According to ωB97M-V//ωB97X-D3(BJ), the GaH(NH2)⁻ + NH2 dissociation channel of gas-phase GaH(NH2)2⁻ (remark: not checked against measurements; the ion is at best metastable) has a fragmentation energy at 0 K of 2.30 eV.

According to transition-state theory on ωB97M-V//PBE0-D3(BJ), the gas-phase reaction SbEt3 + H2O → SbEt2(OH) + C2H6 (remark: not checked against measurements; the barrier from the reactants' complex may be much higher) has a log10(k′/s⁻¹), with k′ the pseudo-first-order rate constant at 100 Pa co-reactant and 200 °C of -17.9, a log10(k′/s⁻¹), with k′ the pseudo-first-order rate constant at 100 Pa co-reactant and 300 °C of -14.3 and a log10(k′/s⁻¹), with k′ the pseudo-first-order rate constant at 100 Pa co-reactant and 400 °C of -11.7.

At the PBEsol ΔSCF on HSE06 geometries level, an O atom (bonded to 2 Si at 1.61 Å with an angle of 149°; 3.2 Å from the defect's centre; 0.8 Å into the amorphous SiO2 from the interface) at a Si dangling bond (backed by two Si and one Ge, a model of the Pb1 centre) (charge 0; spin moment 1 μB; 1.0 Å into the Si0.75Ge0.25 from the interface) in a stack of SiO2/strained-Si0.75Ge0.25(001) (in-plane lattice constant of Si) (remark: atoms' shifts narrowly missed their lab check; one small model of the interface; the alloy is an ordered stand-in; the mean of any spin-split line) shows a ΔBE(O 1s) vs. the interior mean of defect-free amorphous SiO2 of -0.71 eV.

At the scalar-relativistic CCSD(T) level, the Be–Rh pair (neutral atoms, isolated) (lowest electronic state found, relative to the separate atoms) (remark: not checked against measurements) shows an interaction energy ΔE_int at 0.9 Å of 46.20 eV, an interaction energy ΔE_int at 1 Å of 27.27 eV, an interaction energy ΔE_int at 1.1 Å of 16.03 eV, an interaction energy ΔE_int at 1.2 Å of 9.248 eV, an interaction energy ΔE_int at 1.3 Å of 4.575 eV and an interaction energy ΔE_int at 1.4 Å of 1.604 eV.